MACE-MPA-0 (machine-learned potential) run on scandium gallium oxide (ScGaO3) (C2/m) finished: ΔE_f = -2.78 eV atom⁻¹
BLYP run on intermetallic Y2PtZn (P4/mmm), biaxial ε_∥ = -0.5%, (001) plane finished: electronic DOS in a window of about ±0.2 eV centered on the Fermi energy = 0.617 states/eV per atom, average v_F = 4.502 10⁵ m/s, E_strained − E_unstrained = 0.597 meV per atom, average in-plane normal stress (+ tensile, − compressive) = -0.750 GPa
LDA run on Mg2SnSiN4 (I-4), +1.6% [001] uniaxial strain, lateral dimensions fixed finished: harmonic average of the effective mass of holes over crystal directions = 1.110 mₑ, E_strained − E_unstrained = 1.798 meV per atom, uniaxial stress (tension positive) = 3.050 GPa
PBE run on titanium bismuth sulfide (TiBi2S6) (Fdd2), biaxially strained by +1.5% in the (001) plane, cell otherwise fixed finished: mean NN distance = 2.252 Å, minimum first-shell distance around Bi = 2.510 Å, first-shell Bi bond distance (max.) = 2.715 Å